{"formula": "V3Ir5", "sg": "Amm2", "case": "Ag substituting for Ir (site 2 of 3), 1 in 20", "xc": "N12", "density of states within about 0.4 eV of the Fermi level [states/eV per atom]": 0.889}
{"formula": "In3AlSe6", "sg": "Cm", "xc": "r²SCAN+D3(BJ)", "lattice constant a [Å]": 6.878, "lattice constant b [Å]": 3.923, "lattice constant c [Å]": 19.32}
{"formula": "Zr2AlN", "sg": "R-3m", "case": "neutral Al-on-Zr antisite (AlZr), 52-atom cell", "xc": "r²SCAN+SOC", "density of states within about 0.4 eV of the Fermi level [states/eV per atom]": 0.372}
{"formula": "Co5Ga6", "sg": "Immm", "xc": "MACE-MPA-0 (machine-learned potential)", "volume [Å³ per atom]": 13}
{"formula": "CoNi2Ga", "sg": "P4/mmm", "xc": "DFT (LDA)", "calculated band gap [eV]": 0.0}
{"formula": "Fe9Ge", "sg": "C2/m", "case": "(010) surface, 7.9 Å film", "xc": "DFT-PBEsol", "work function [eV]": 5.0}
{"formula": "TiMoSi(10-10) surface", "sg": "P-62m", "case": "17.8 Å film", "xc": "HSE12s", "calculated band gap [eV]": 0.0}
{"formula": "VGe2O6", "sg": "C2/c", "case": "(001) surface, 5.2 Å film", "xc": "DFT (LDA)", "electron affinity [eV]": 6.0}
{"formula": "In3GaAl2P6", "sg": "Pm", "case": "neutral P vacancy (VP) (site 6 of 6), 24-atom cell", "xc": "rMGGAC", "net spin moment of the cell [μB]": 1, "largest spin moment on one atom [μB]": 0.104}
{"formula": "Pt4Ni3Al2", "sg": "C2/m", "case": "neutral Al-on-Ni antisite (AlNi) (next to 3 Al, 3 Ni and 6 Pt), 36-atom cell", "xc": "HISS", "density of states within about 0.4 eV of the Fermi level [states/eV per atom]": 0.450}
{"formula": "HfPt2Si2", "sg": "I4/mmm", "xc": "DFT-PBEsol", "density of states within about 0.4 eV of the Fermi level [states/eV per atom]": 0.520}
{"formula": "CaLa5", "sg": "P4/mmm", "xc": "MACE-MPA-0 (machine-learned potential)", "shear modulus (Hill average) [GPa]": 17.18, "Young's modulus (Hill average) [GPa]": 41.81, "elastic constant C11 [GPa]": 50.61, "elastic constant C12 [GPa]": 3.62, "elastic constant C13 [GPa]": 18.37, "elastic constant C33 [GPa]": 39.84}
{"formula": "Mg2BiVO6", "sg": "Cmcm", "case": "substitutional Se on the O site (Se_O) (4-fold site), 1 in 24", "xc": "DSH", "calculated widest gap near the Fermi level [eV]": 4.875, "calculated gap between filled and empty levels [eV]": 4.875}
{"formula": "MgCd2Te2Se", "sg": "P1", "xc": "PET-OMat-S (machine-learned potential)", "volume [Å³ per atom]": 33}
{"formula": "Ba6Au3Cu9Zn2As10", "sg": "C2", "case": "close pair", "xc": "DFT-HSE06", "remark": "doubtful: it includes the strain energy of another functional's geometry", "interaction energy of the pair (negative for attraction) [eV]": -0.018}
{"formula": "Ta3VN4", "sg": "P-6m2", "case": "neutral N interstitial, 32-atom cell", "xc": "DFT-HSE06", "calculated gap between filled and empty levels [eV]": 0.000}